pristine Ru(0001), bis(diethylamino)silane adsorbed on a full inhibitor layer of butanethiol (bound by BuSH → C4H9S* + ½ H2; 5.7 per nm²), less one molecule per cell,, 1.57 nm² cell, gas at 10 Pa | transition-state theory on rev-vdW-DF2//r2SCAN+rVV10 (remark: not checked against measurements; with estimated vibrations) | log10 of the equilibrium fractional coverage by the intact molecule at 250 °C, ignoring reactions: -10.1
pristine Cu(111), tricarbonyl(trimethylenemethane)ruthenium adsorbed on a full inhibitor layer of thiophene (bound by thiophene → C4H3S* + ½ H2; 4.7 per nm²), 1.48 nm² cell, gas at 10 Pa | transition-state theory on rev-vdW-DF2//r2SCAN+rVV10 (remark: not checked against measurements; with estimated vibrations) | log10 of the equilibrium fractional coverage by the intact molecule at 250 °C, ignoring reactions: -10.1
amorphous Al2O3 with 7.2 OH per nm², carrying the product of O-H* + MoCp2H2 → O-MoH2(C5H5)* + CpH, H2 adsorbed, 1.11 nm² cell, gas at 10 Pa | transition-state theory on ωB97M-V//r2SCAN+rVV10 (remark: not checked against measurements; one patch of a glass that a learned potential made; the slab has a lower form) | log10 of the equilibrium fractional coverage by the intact molecule at 250 °C, ignoring reactions: -7.3
bare W(110), triethylaluminium adsorbed on a full inhibitor layer of aniline (bound by aniline → C6H6N* + ½ H2; 2.7 per nm²), 1.48 nm² cell, gas at 10 Pa | transition-state theory on optB88-vdW//r2SCAN+rVV10 (remark: not checked against measurements; with estimated vibrations) | log10 of the equilibrium fractional coverage by the intact molecule at 250 °C, ignoring reactions: -2.5
hydroxylated monoclinic HfO2(-111) surface with 2.3 terminal and 2.3 bridging OH groups per nm², tricarbonyl(2,3-dimethylbutadiene)ruthenium adsorbed, 1.31 nm² cell, gas at 10 Pa | transition-state theory on ωB97M-V//r2SCAN+rVV10 (remark: not checked against measurements) | log10 of the equilibrium fractional coverage by the intact molecule at 250 °C, ignoring reactions: -5.2
pristine Ir(111), tetrakis(dimethylamido)hafnium adsorbed, 1.02 nm² cell, gas at 10 Pa | transition-state theory on optB88-vdW//r2SCAN+rVV10 (remark: not checked against measurements) | log10 of the equilibrium fractional coverage by the intact molecule at 250 °C, ignoring reactions: 0.0
Si(100)-(2×1), with one NH2 and one H on each dimer, and every NH2 on the same side of the row, bis(ethylcyclopentadienyl)ruthenium adsorbed on a full inhibitor layer of butanethiol (bound by BuSH + NH2* → C4H9S* + NH3; 3.4 per nm²), 1.18 nm² cell, gas at 10 Pa | transition-state theory on optB88-vdW//r2SCAN+rVV10 (remark: not checked against measurements; with estimated vibrations) | log10 of the equilibrium fractional coverage by the intact molecule at 250 °C, ignoring reactions: -6.6
amorphous Si3N4 with 4.3×10¹⁴ cm⁻² NH2 and 4.3×10¹⁴ cm⁻² NH, bis(ethylcyclopentadienyl)ruthenium adsorbed on a full inhibitor layer of phenol (bound by phenol → C6H5O* + H*; 1.7 per nm²), less one molecule per cell,, 1.16 nm² cell, gas at 10 Pa | transition-state theory on HSE06-D3(BJ)//r2SCAN+rVV10 (remark: not checked against measurements; one patch of a glass that a learned potential made; the slab has a lower form; with estimated vibrations) | log10 of the equilibrium fractional coverage by the intact molecule at 250 °C, ignoring reactions: -2.1
amorphous SiO2 with 4.1 OH per 100 Å² of surface, H2 adsorbed on a full inhibitor layer of butyl(dimethylamino)dimethylsilane (bound by SiMe2(nBu)(NMe2) + H* → SiC6H15* + C2H7N; 2.1 per nm²), 1.45 nm² cell, gas at 10 Pa | transition-state theory on optB88-vdW//r2SCAN+rVV10 (remark: r2SCAN+rVV10 missed its lab check on layers' densities and losses; one patch of a glass that a learned potential made; the slab has a lower form) | log10 of the equilibrium fractional coverage by the intact molecule at 250 °C, ignoring reactions: -9.2
clean TiN(100), tricarbonyl(cycloheptatriene)molybdenum adsorbed on a full inhibitor layer of ethanol (bound by EtOH → C2H5O* + ½ H2; 6.7 per nm²), less one molecule per cell,, 1.78 nm² cell, gas at 10 Pa | transition-state theory on rev-vdW-DF2//r2SCAN+rVV10 (remark: not checked against measurements; with estimated vibrations) | log10 of the equilibrium fractional coverage by the intact molecule at 250 °C, ignoring reactions: -9.8
amorphous TiO2 with 4.1 OH per 100 Å² of surface, bis(acetylacetonato)dicarbonylruthenium adsorbed, 1.46 nm² cell, gas at 10 Pa | transition-state theory on rev-vdW-DF2//r2SCAN+rVV10 (remark: not checked against measurements; a lower, reacted state exists; one patch of a glass that a learned potential made) | log10 of the equilibrium fractional coverage by the intact molecule at 250 °C, ignoring reactions: -7.2
bare TiC(100), tetrakis(ethylmethylamido)hafnium adsorbed, 1.21 nm² cell, gas at 10 Pa | transition-state theory on rev-vdW-DF2//r2SCAN+rVV10 (remark: not checked against measurements; crowded by its periodic images) | log10 of the equilibrium fractional coverage by the intact molecule at 250 °C, ignoring reactions: -1.3
(0001) facet of wurtzite-type ZnO bearing 5.6 bridging hydroxyl (OH) groups per square nanometer, tetrakis(dimethylamido)hafnium adsorbed on a full inhibitor layer of aniline (bound by aniline + OH* → C6H6N* + H2O; 4.9 per nm²), 1.44 nm² cell, gas at 10 Pa | transition-state theory on optB88-vdW//r2SCAN+rVV10 (remark: not checked against measurements; the polar slab has an unscreened field; with estimated vibrations) | log10 of the equilibrium fractional coverage by the intact molecule at 250 °C, ignoring reactions: -7.7
disordered RuO2/Ru(0001) with 3.8 OH nm⁻², a stand-in for ruthenium's native oxide, HfCl4 adsorbed on a full inhibitor layer of pyridine (bound by pyridine → pyridine*; 1.9 per nm²), less one molecule per cell,, 1.57 nm² cell, gas at 10 Pa | transition-state theory on rev-vdW-DF2//r2SCAN+rVV10 (remark: not checked against measurements; a better pose may have been missed; its electronic state is in doubt; one patch of a glass that a learned potential made; with estimated vibrations) | log10 of the equilibrium fractional coverage by the intact molecule at 250 °C, ignoring reactions: 0.0
bare (010) surface plane of NiSi (Pnma indexing, shortest cell edge along b), bis(ethylcyclopentadienyl)ruthenium adsorbed on a full inhibitor layer of butanethiol (bound by BuSH → C4H9S* + H*; 4.4 per nm²), less one molecule per cell,, 1.13 nm² cell, gas at 10 Pa | transition-state theory on rev-vdW-DF2//r2SCAN+rVV10 (remark: not checked against measurements; a better pose may have been missed; the reference layer relaxed to a lower form; the slab has a lower form; with estimated vibrations) | log10 of the equilibrium fractional coverage by the intact molecule at 250 °C, ignoring reactions: -9.7
hydroxylated monoclinic ZrO2(-111), with 4.5 bridging OH per nm², carrying the product of O-H* + Ru(EtCp)(dmpd) → O-Ru(EtCp)* + Hdmpd, H2 adsorbed, 1.33 nm² cell, gas at 10 Pa | transition-state theory on r2SCAN+rVV10 (remark: not checked against measurements; includes a rearrangement of the surface) | log10 of the equilibrium fractional coverage by the intact molecule at 250 °C, ignoring reactions: -9.4